r2SCAN with a full core hole predicts that an O atom (neighbours Zn at 1.97 Å (which has 4 O), In at 2.18 Å (5 O), In at 2.20 Å (6 O), In at 2.25 Å (6 O)) in In-Ga-Zn oxide (amorphous, 5:1:3 metal atomic ratio) (defect-free, quenched sample 5, 1 eV broadening, energy scale calibrated to ZnO's measured peak) (remark: such values missed their lab check; a learned potential made the glass) has an onset of the O K-edge absorption (where the cross-section reaches 0.25 Mb) of 531.81 eV, a centroid of the O K-edge absorption (over 528 to 548 eV) of 538.18 eV, a peak energy of the O K-edge absorption (1st of 3 peaks) of 534.2 eV, a peak energy of the O K-edge absorption (2nd of 3 peaks) of 536.3 eV and a peak energy of the O K-edge absorption (3rd of 3 peaks) of 538.2 eV.
LAK with a full core hole on r2SCAN geometries gives an O atom (neighbours Ga at 1.79 Å (which has 4 O), Zn at 1.95 Å (5 O), Zn at 1.96 Å (4 O)) in a-InGaZnO4 model prepared by cooling at 270 K/ps (defect-free, quenched sample 7, 1 eV broadening, energy scale calibrated to ZnO's measured peak) (remark: such values missed their lab check; a learned potential made the glass) an onset of the O K-edge absorption (where the cross-section reaches 0.25 Mb) of 531.94 eV, a centroid of the O K-edge absorption (over 528 to 548 eV) of 538.36 eV, a peak energy of the O K-edge absorption (1st of 2 peaks) of 536.2 eV and a peak energy of the O K-edge absorption (2nd of 2 peaks) of 539.1 eV.
r2SCAN with half a core hole predicts that an O atom (neighbours Ga at 1.88 Å (which has 4 O), In at 2.06 Å (5 O), In at 2.30 Å (6 O); 2.24 Å from the defect) at an O vacancy (charge +2; the missing O was bonded to 2 In and 1 Ga; nearest metals Ga at 2.0 Å, In at 2.2 Å, In at 2.5 Å, Ga at 3.3 Å and Zn at 3.6 Å) in amorphous In-Ga-Zn oxide (In:Ga:Zn = 2:1:2) (1 eV broadening, energy scale calibrated to ZnO's measured peak) (remark: such values missed their lab check; a learned potential made the glass; includes a lasting rearrangement of the glass) has an onset of the O K-edge absorption (where the cross-section reaches 0.25 Mb) of 530.90 eV, a centroid of the O K-edge absorption (over 528 to 548 eV) of 538.52 eV, a peak energy of the O K-edge absorption (1st of 6 peaks) of 532.4 eV, a peak energy of the O K-edge absorption (2nd of 6 peaks) of 534.7 eV, a peak energy of the O K-edge absorption (3rd of 6 peaks) of 537.3 eV and a peak energy of the O K-edge absorption (4th of 6 peaks) of 540.8 eV.
r2SCAN with a full core hole gives an O atom (of a hydroxyl; neighbours Ga at 1.87 Å (which has 4 O), Ga at 1.99 Å (5 O); H at 0.969 Å; 0.97 Å from the defect) at interstitial H (charge +1; as a hydroxyl; nearest metals Ga at 2.4 Å, Ga at 2.5 Å, Ga at 2.6 Å, Ga at 3.0 Å and Ga at 3.4 Å) in amorphous In-Ga oxide (In:Ga = 1:5) (1 eV broadening, energy scale calibrated to ZnO's measured peak) (remark: such values missed their lab check; a learned potential made the glass) an onset of the O K-edge absorption (where the cross-section reaches 0.25 Mb) of 534.26 eV, a centroid of the O K-edge absorption (over 528 to 548 eV) of 539.79 eV, a peak energy of the O K-edge absorption (1st of 2 peaks) of 536.2 eV and a peak energy of the O K-edge absorption (2nd of 2 peaks) of 540.6 eV.